H$_{15}$N$_{31}$Si$_{54}$ glass (2.402 g/cc); r2SCAN+rVV10 (remark: a learned potential made the glass); modulus of elasticity in tension 134 GPa; average coordination number Z 3.62; average bond length d$_{avg}$ 1.979 Å; ΔE$_{f}$ -0.455 eV atom⁻¹; hydrostatic stress (compression positive) -1.1 GPa
Ge$_{31}$Sb$_{17}$Te$_{45.2}$S$_{6.8}$ glass (at.%); HSE (remark: a learned potential made the glass); calculated band gap E$_{g}$ excluding band-tail states 1.28 eV
a-Si-O-N (N/(N+O) = 0.33); r²SCAN (remark: a learned potential made the glass); ε$_{s}$ 5.07
amorphous Ta51Ti40Si9 oxide; r²SCAN (remark: a learned potential made the glass); ε$_{s}$ 17.3
Zr$_{0.54}$Si$_{0.18}$Sr$_{0.16}$Hf$_{0.12}$O$_{1.08}$N$_{0.51}$ glass; r2SCAN+rVV10 (remark: a learned potential made the glass); ρ 5.419 g/cm3; modulus of elasticity in tension 116 GPa; average cation coordination 5.80; average bond length d$_{avg}$ 2.182 Å; ΔE$_{f}$ -2.84 eV atom⁻¹
In$_{2}$O$_{3}$-WO$_{3}$ glass (molar ratio 81.8:18.2); r2SCAN+rVV10 (remark: a learned potential made the glass); ρ 6.986 g/cm3; modulus of elasticity in tension 103 GPa; average cation coordination 5.69; average bond length d$_{avg}$ 2.132 Å; ΔE$_{f}$ -1.86 eV atom⁻¹
Ta$_{2}$O$_{5}$–Y$_{2}$O$_{3}$–La$_{2}$O$_{3}$ glass (59 mol% Ta$_{2}$O$_{5}$, 22 mol% Y$_{2}$O$_{3}$, 19 mol% La$_{2}$O$_{3}$); r2SCAN with HSE06's shift (remark: a learned potential made the glass); calculated E$_{g}$ (Tauc) 4.95 eV; index of refraction (n) for 633 nm light 2.072
Sb$_{51}$S$_{49}$ glass (at.%); r²SCAN (remark: a learned potential made the glass); ε$_{s}$ 26.2
Ga$_{2}$O$_{3}$–In$_{2}$O$_{3}$–SiO$_{2}$–WO$_{3}$ glass (45.9 mol% Ga$_{2}$O$_{3}$, 18 mol% In$_{2}$O$_{3}$, 19.7 mol% SiO$_{2}$, 16.4 mol% WO$_{3}$); r2SCAN+rVV10 (remark: a learned potential made the glass); ρ 5.427 g/cm3; modulus of elasticity in tension 96.7 GPa; average cation coordination 4.84; average bond length d$_{avg}$ 1.929 Å; ΔE$_{f}$ -2.12 eV atom⁻¹
In$_{2}$O$_{3}$–GeO$_{2}$–SnO$_{2}$–SiO$_{2}$ glass (27.4 mol% In$_{2}$O$_{3}$, 28 mol% GeO$_{2}$, 24.2 mol% SnO$_{2}$, 20.4 mol% SiO$_{2}$); r²SCAN (remark: a learned potential made the glass); ε$_{s}$ 11.8
amorphous Sn49Si30Zn15In6 oxide; r2SCAN+rVV10 (remark: a learned potential made the glass); ρ 5.120 g/cm3; modulus of elasticity in tension 91.4 GPa; average cation coordination 4.96; average bond length d$_{avg}$ 1.948 Å; ΔE$_{f}$ -2.08 eV atom⁻¹
amorphous In66Si22Ge12 oxide; r2SCAN+rVV10 (remark: a learned potential made the glass); ρ 5.566 g/cm3; modulus of elasticity in tension 91.9 GPa; average cation coordination 5.11; average bond length d$_{avg}$ 2.028 Å; ΔE$_{f}$ -2.06 eV atom⁻¹
ZnO–In$_{2}$O$_{3}$–WO$_{3}$–SnO$_{2}$ glass (69.9 mol% ZnO, 9.3 mol% In$_{2}$O$_{3}$, 15.3 mol% WO$_{3}$, 5.5 mol% SnO$_{2}$); r2SCAN with HSE06's shift (remark: a learned potential made the glass); index of refraction (n) for 633 nm light 1.932
amorphous C45H28Si27 at 2.353 g/cm³; r2SCAN+rVV10 (remark: a learned potential made the glass); modulus of elasticity in tension 193 GPa; average bond length d$_{avg}$ 1.843 Å; ΔE$_{f}$ 0.129 eV atom⁻¹; hydrostatic stress (compression positive) -0.67 GPa
amorphous Hf80Si11Al9 oxynitride with 50% N; r²SCAN (remark: a learned potential made the glass); ε$_{s}$ 23.4
TiO$_{2}$–SiO$_{2}$–Y$_{2}$O$_{3}$ glass (53.5 mol% TiO$_{2}$, 39.6 mol% SiO$_{2}$, 7 mol% Y$_{2}$O$_{3}$); r²SCAN (remark: a learned potential made the glass); ε$_{s}$ 14.6